DFT results

At the DFT-r2SCAN level, NbP (space group I41md, tetragonal) (NbAs-type, uniaxial tension along [001], other stress components relaxed) shows an interatomic distance of the most elongated Nb-P neighbor pair at 12.5% strain in tension of 2.645 angstrom, an interatomic distance of the most elongated Nb-P neighbor pair at 15% strain in tension of 2.671 angstrom, an interatomic distance of the most elongated Nb-P neighbor pair at 17.5% strain in tension of 2.700 angstrom, an interatomic distance of the most elongated Nb-P neighbor pair at 20% strain in tension of 2.731 angstrom, an interatomic distance of the most elongated Nb-P neighbor pair at 22.5% strain in tension of 2.765 angstrom and an interatomic distance of the most elongated Nb-P neighbor pair at 25% strain in tension of 2.803 angstrom.

According to r2SCAN+rVV10, a slab model of the antipolar orthorhombic Pbca HfO2 (211) surface (free-standing, 5 cation layers) (4 O replaced with 4 NH per face per 89 Å² surface unit cell, indices based on a 10.0 × 5.2 × 5.0 Å unit cell) (remark: not checked against measurements) has a diagonal component of the surface stress tensor along the 7.25 Å cell edge (tension positive) of 3.59 N/m, a surface stress f⊥ (perpendicular to the 7.25 Å cell edge, positive for tension) of 2.93 N/m and an absolute off-diagonal component of the surface stress tensor, with one axis along the 7.25 Å cell edge of 0.08 N/m.

At the HSE06 ΔSCF on r2SCAN+rVV10 geometries level, an O atom (in C3H7O2V; bonded to V) of the adsorbed product of the step O-VO(OiPr)2* + H → O-VO(OiPr)* + iPrOH (earlier: VO(OiPr)3 binds at O-H and loses OiPr as iPrOH) on α-cristobalite SiO2 (101) with silanol number αOH = 4.9 nm⁻² (single silanols) (coverage 0.61 × 10¹⁴ cm⁻²) (remark: its lab check passed, but had no case like this; the product may have lower forms) shows a BE(O 1s) relative to E_vac of the surface prior to adsorption (single-line experimental calibration) of 536.22 eV and an O 1s BE shift from the substrate signal of -1.74 eV.

According to r2SCAN+rVV10, wurtzite AlN co-doped with Be (25% of cation sites) and Si (25% of cation sites) (zero stress, one Al24Be12Si12N48 SQS supercell, best unconstrained minimum-energy path found for switching 48 f.u.) has a volume per cation site at the transition state of 19.19 Å3, a (c/a)_TS of 1.630 and a calculated bandgap (at the transition state) of 4.06 eV.

According to DFT-r2SCAN, interstitial Mn in organosilicate glass (SiCOH) with a CH3/Si ratio of 2/3 (charge state q = +1, electron chemical potential at midgap, average over the cells' most stable sites) (remark: not checked against measurements; the glass is a bond-switching model) has an E_sol vs. bulk Mn of 2.27 eV and a solution energy referenced to the isolated Mn atom of -0.96 eV.

According to ωB97X-D3(BJ), gaseous V(NCO)4⁻ (triplet, anion of: tetrakis(isocyanato)vanadium) has a V–N distance (center to ligand) of 1.930 angstrom, a smallest angle subtended at vanadium by two bonded nitrogen atoms of 109 deg and a maximum N-V-N angle of 110 deg.

According to r2SCAN+rVV10, the reaction N-Ta(NMe2)4* + NH3 + NH3 → N-Ta(NH2)(NMe2)3* + HNMe2 + NH3 (co-reactant's ligand exchange; following N-H* + Ta(NMe2)5 → N-Ta(NMe2)4* + HNMe2; the grafted Ta is bonded to one NH of the surface) on β-phase Si3N4(0001) at coverages of 6.0 NH2 nm⁻² and 6.0 NH nm⁻² (cell area 1.50 nm²) has a ΔZPE (adsorbed reactants → transition state) of -0.05 eV, a ZPE(TS) − ZPE(separated reactants) of 0.02 eV, a zero-point correction to the co-adsorption energy of both molecules before reaction of 0.07 eV and a zero-point contribution to the reaction energy, with reactants and products each at infinite separation of 0.11 eV.

According to LAK on r2SCAN geometries, an In atom (bonded to 5 O; 3.07 Å from the defect) at an O vacancy holding two H (charge +2; as one H on metal and a hydroxyl; the missing O was bonded to 3 In; nearest metals In at 1.9 Å, In at 2.2 Å, In at 2.7 Å, In at 3.1 Å and In at 3.3 Å) in indium zinc oxide (amorphous, 5 In per 1 Zn) (remark: such values missed their lab check, which had only other elements; a learned potential made the glass; the sign means little, as η is near 1) has a C_Q (e²qQ/h) of ¹¹⁵In of -214 MHz.

According to r2SCAN+rVV10, the reaction P-O + HBr → P-Br + H-O of one molecule with one P-O bond in borophosphosilicate glass (BPSG) with 3 B and 2 P atoms per 14 Si atoms (Si28B6P4O75 cell) (one typical bond, r(P–O) = 1.58 Å, CN(attacked P) = 4 O, CN(leaving O) = 1 B + 1 P, θ at O = 140° relative to the bond) (remark: the glass is a bond-switching model; the highest of 2 saddles) has a zero-point energy (ZPE) contribution to the transition state energy, referenced to the isolated molecule and the empty glass of 0.02 eV.

At the RPBE level, a defect pair of vanadium on the Ta site and a missing Ta atom in WC-type TaN (most stable configuration on the diffusion path) (remark: not checked against measurements) shows a minimum principal component of the elastic dipole tensor (positive = expansive) of -29.4 eV, an intermediate eigenvalue of the elastic dipole tensor (positive for lattice expansion) of -8.9 eV and a maximum eigenvalue of the elastic dipole tensor Pij (positive = expansive) of -6.1 eV.

At the rev-vdW-DF2 level, CF3CO adsorbed on Ir(111) precovered with 3.9 N per nm² (1.03 nm² cell) shows a Bader charge on the adsorbate (net) of -0.33 e, a work function shift upon adsorption of 0.15 eV and an upper end of the adsorbate's harmonic vibrational spectrum of 1409 cm⁻¹.

According to one-shot HSE06 on r2SCAN+rVV10 orbitals and geometries, an unsupported (100) nanosheet comprising 6 cationic layers of orthorhombic Pca21-HfO2 (polar axis along c, 1×2 cell, no passivation, 2 Hf replaced by Sc with 1 vacant O site(s) per 51 Å² cell, dopants in the middle layers) (remark: not checked against measurements; the doped film is only metastable; includes a rearrangement of a face) has a Sc substitution energy, bixbyite-structure Sc2O3 consumed and monoclinic HfO2 produced of 0.602 eV per Sc.

At the DFT-r2SCAN level, an O atom (bonded to 1 In, 1 Ga and 1 Zn; 3.34 Å from the defect) at an O vacancy with one H 4.0 Å away (charge -1; as H on metal; the missing O was bonded to 2 Ga and 2 Zn; the metals nearest to the vacant site are Ga at 1.3 Å, Zn at 1.8 Å, Zn at 2.0 Å, Zn at 3.1 Å and Ga at 3.6 Å) in amorphous mixed oxide of indium, gallium and zinc in the atomic proportions 1:3:6 (remark: not checked against measurements; a learned potential made the glass; metals trap two of the electrons, and in HSE06 such forms are almost never as stable as charge +1; includes a lasting rearrangement of the glass; without the cell's charged background, about 0.2 eV higher per unit of positive charge; with the core hole its sign may differ) shows an initial-state O 1s core-level binding energy shift relative to the O average in the defect-free film of -0.23 eV and a defect-induced initial-state shift in the O 1s binding energy of the same atom of -0.04 eV.

At the RPBE level, Ni migration by the vacancy mechanism in Pt (space group Fm-3m) (path: the lowest for long-range travel, on Pt's site, paired with a vacancy of Pt) (remark: a rival form or path lies close; the same calculation in PBEsol missed its lab check) shows a minimum eigenvalue of ΔPij = Pij(saddle) − ⟨Pij(ground state)⟩, averaged over orientations, P being the elastic dipole tensor (positive for expansion) of 0.5 eV, an intermediate principal component of the activation elastic dipole, saddle point minus orientation-averaged ground state (positive if it expands the crystal) of 1.6 eV and a largest principal value of the saddle-point elastic dipole tensor relative to the orientationally averaged ground-state dipole tensor (positive for lattice expansion) of 7.7 eV.

At the PBEsol ΔSCF on HSE06 geometries level, a Si atom (bonded to 3 Si at 2.34 to 2.40 Å; 3.5 Å from the defect's centre; 7.6 Å into the Si from the interface) at a Si vacancy (charge -1; spin moment 1 μB; 7.7 Å into the Si from the interface) in a stack of SiO2/Si(001) stack compressed biaxially by 1.5% (remark: atoms' shifts narrowly missed their lab check; one small model of the interface; the frozen core made Si's shifts 12% too large in test molecules; not converged with the cell's size) shows a Si 2p ΔBE, initial-state part (with defect minus without, same atom) of -0.45 eV.

According to rev-vdW-DF2//r2SCAN+rVV10, the ligand transfer F* + SiCl4 → Cl* + SiFCl3, which hands Cl to a top In atom (originally bonded to 6 F; already with 2 Cl in place of as many F) on InF3(01-12) surface (1.17 nm² supercell) (remark: r2SCAN+rVV10 missed its lab check on barriers; a higher saddle may lie on the way; the saddle covers only a later part of the step) has an intrinsic activation energy (relative to the adsorbed reactant) of 1.31 eV, a transition state energy with respect to the separated reactants of 0.99 eV and a max_(i<j) (Ej − Ei) along the reaction path, including desorption of 1.31 eV.